Simulation summary

Calculations on CaRh<sub>2</sub>GaSi (space group I4mm) (at 15 GPa) with PBEsol+DMFT yield a maximum PM-phase persistent d-shell moment of 0.009 μB, a largest instantaneous d-shell magnetic moment of 1.119 μB and a quasiparticle mass renormalization of 1.034.